Simulation summary

* CuInP2S6-type monolayer of CuInP2S6 at the transition state of uniform reversal with its dipole opposite to the polar form's, the polar form is taken with its dipole pointing up, in an applied vertical field D/ε0, positive upward, atoms held fixed: r2SCAN+rVV10 (remark: not checked against measurements) energy relative to its polar form at -2 V/nm 226.60 meV per 10-atom cell, energy relative to its polar form at -1 V/nm 236.23 meV per 10-atom cell, energy relative to its polar form at -0.4 V/nm 242.07 meV per 10-atom cell, energy relative to its polar form at 0 V/nm 245.99 meV per 10-atom cell, energy relative to its polar form at 0.4 V/nm 249.93 meV per 10-atom cell, energy relative to its polar form at 1 V/nm 255.88 meV per 10-atom cell